Crystal, System, Method, Result
gaseous HSO2⁻, "singlet, anion of: hydridodioxosulfur", ωB97X-D3(BJ), S–O distance (center to ligand) 1.499 angstrom; d(S–H) 1.412 angstrom; H–S–O interatomic angle 100 degrees; ∠O–S–O 114 degrees
gaseous S(OH)⁻, "singlet, anion of: hydroxosulfur", ωB97X-D3(BJ), d(S–O) 1.764 angstrom
gaseous SO2I2⁻, "doublet, anion of: diiododioxosulfur", ωB97X-D3(BJ), S–O distance (center to ligand) 1.442 angstrom; S–I distance (center to ligand) 2.738 angstrom; ∠I–S–I 115 degrees; I–S–O interatomic angle 106 degrees; ∠O–S–O 117 degrees
gaseous SOF4, name: thionyl tetrafluoride, ωB97X-D3(BJ), d(S–O) 1.411 angstrom; center-to-ligand d_min(S–F) 1.550 angstrom; largest S–F separation between centre and ligand 1.604 angstrom; minimum F-S-F angle 86 degrees; ∠(F–S–F)_max 164 degrees; smallest F–S–O bond angle 98 degrees